DFT results

compound; case; functional; remark; ETS(covered) − ETS(clean), both relative to the gas phase [eV]
reaction Ru(Me-amd)2(CO)2* → Ru(Me-amd)(CO)2* + Me-amd* on Ru(0001) precovered with 5.0 H per nm²; 1.59 nm² cell, Me-amd: N,N'-dimethylacetamidinate; optB88-vdW//rev-vdW-DF2; "the same calculation in rev-vdW-DF2 missed its lab check on clean surfaces' barriers; the search may have missed a lower arrangement of the layer; the clean surface was searched harder than the layer"; 0.34
bond-breaking step HCOOH* → HCOO* + hydrogen adatom on molybdenum (110) with a preadsorbed (CH3)3CN density of 1.7 nm⁻²; periodic surface cell of 1.75 square nanometres; optB88-vdW//rev-vdW-DF2; "the same calculation in rev-vdW-DF2 missed its lab check on clean surfaces' barriers; the clean surface's cell may differ in width; further bonds break past the saddle"; -0.23
the reaction Ir(EtCp)(cod)* → Ir(cyclo[C(CHCH3)CHCHCHCH])(cod)* + H* on Ir(211) precovered with 1.1 (EtCp) per nm²; 1.82 nm² cell, cod: 1,5-cyclooctadiene; optB88-vdW//rev-vdW-DF2; "the same calculation in rev-vdW-DF2 missed its lab check on clean surfaces' barriers; the layer rearranges into a higher form than its reference, and a lower one may exist; the search may have missed a lower arrangement of the layer; the clean surface was searched harder than the layer"; 0.62
O2* → 2 O* on Rh(211) with 1.7 nm⁻² of preadsorbed hexafluoroacetylacetonate; 1.78 nm² cell, hfac: hexafluoroacetylacetonate; r2SCAN+rVV10//rev-vdW-DF2; "the same calculation in rev-vdW-DF2 missed its lab check on clean surfaces' barriers; the layer has a lower arrangement that the search missed; the search may have missed a lower arrangement of the layer; the slab's lower magnetic state isn't used; the clean surface's cell may differ in width"; 0.20